DFT results

A C atom (bonded to 3 H and N; one of 8 alike) of intact adsorbed Hf(NMe2)4 on amino-functionalized (001) facet of monoclinic-phase HfO₂, carrying 3.8 NH₂ bridges and 3.8 OH bridges per nm² (0.95 nm⁻² coverage) was studied in r²SCAN ΔSCF on r²SCAN+rVV10 geometries (remark: not checked against measurements; the surface is metastable, as it has a lower form; at best metastable, as a reacted form is lower), where its C 1s binding-energy shift relative to gas-phase Hf(NMe2)4 (C bonded to 3 H and N), averaged over 8 atoms of this kind equals -1.45 eV, its initial-state effect on the C 1s CLBE shift, referenced to C bonded to 3 H and N in Hf(NMe2)4 vapor, mean over 8 such atoms equals -0.34 eV and its final-state part of the C 1s binding-energy shift vs. the mean of 8 C atoms bonded to 3 H and N in gas-phase Hf(NMe2)4 equals -1.11 eV.